| crystal | case | functional | remark | result |
|---|---|---|---|---|
| dissociation of star-shaped C4* into CCC* and C* on Si-terminated CoSi2(111) | star-C4: three bare carbon atoms around a fourth | harmonic transition-state theory on RPBE//rev-vdW-DF2 | the surface itself rearranges; a lower minimum than the products' lies just after the saddle | log10 of the reverse rate coefficient in s⁻¹ per surface site at 300 °C, for unit coverages of the reacting species 4.6 |
| splitting of chemisorbed WOCl4 into adsorbed WOCl3 and a chlorine adatom on Si-terminated WSi2(112) with the tetragonal structure | - | harmonic transition-state theory on rev-vdW-DF2 | this method missed its lab check on barriers; the surface itself rearranges; the barrier may be too low, as DFT didn't follow the whole path; the saddle is mainly another motion than the bond's breaking | log10 of the reverse rate coefficient in s⁻¹ per surface site at 300 °C, for unit coverages of the reacting species -0.9 |
| cyclo[C(CH3)(NCH3)N(CH3)SiH]* → cyclo[C(CH3)(NCH3)N(CH3)Si]* + H* on Ir(111) | - | harmonic transition-state theory on r²SCAN+rVV10//rev-vdW-DF2 | the same calculation in rev-vdW-DF2 missed its lab check on barriers | log10 of the reverse rate coefficient in s⁻¹ per surface site at 300 °C, for unit coverages of the reacting species 2.2 |
| loss of one H atom from adsorbed CH3OH to the Mo(110) surface, leaving CH2OH* and H*, at a fluorine precoverage of 10.7 atoms per nm² | supercell area of 1.12 nm² | harmonic transition-state theory on rev-vdW-DF2 | this method missed its lab check on clean surfaces' barriers; the layer rearranges into a higher form than its reference, and a lower one may exist; the layer has a lower arrangement that the search missed; the barrier may be too high, as the path starts above the reactants' lowest state; counts from the reactant's rearranged layer; the top may be too high, as its layer is in a higher form than the reactant's | log10 of the reverse rate coefficient in s⁻¹ per surface site at 300 °C, for unit coverages of the reacting species 3.5 |
| reaction Cu(CH3)* → Cu* + CH3* on Al-terminated θ-CuAl2(001) | - | harmonic transition-state theory on optB88-vdW//rev-vdW-DF2 | the same calculation in rev-vdW-DF2 missed its lab check on barriers; the surface itself rearranges; the saddle has no imaginary mode on a rigid slab | log10 of the reverse rate coefficient in s⁻¹ per surface site at 300 °C, for unit coverages of the reacting species 8.1 |
| step in which adsorbed Al(CH3)3Cl and adsorbed TaCl4 react to give adsorbed Al(CH3)2Cl and adsorbed Ta(CH3)Cl4 on Al-terminated Al3Ta(110) | - | harmonic transition-state theory on optB88-vdW//rev-vdW-DF2 | the same calculation in rev-vdW-DF2 missed its lab check on barriers | log10 of the reverse rate coefficient in s⁻¹ per surface site at 300 °C, for unit coverages of the reacting species 4.2 |
| dissociation of adsorbed RuF into adsorbed Ru and F on Ru(0001) with 11.8 preadsorbed O atoms per nm² | supercell area of 1.02 nm² | harmonic transition-state theory on RPBE//rev-vdW-DF2 | the products may have a lower form, or attract | log10 of the reverse rate coefficient in s⁻¹ per surface site at 300 °C, for unit coverages of the reacting species 13.1 |
| the reaction SiHCl3* → SiHCl2* + Cl* on Si-terminated tetragonal MoSi2(112) | - | harmonic transition-state theory on RPBE//rev-vdW-DF2 | - | log10 of the reverse rate coefficient in s⁻¹ per surface site at 300 °C, for unit coverages of the reacting species -5.3; log10 of the reaction probability per gas-surface collision at 300 °C -12.8 |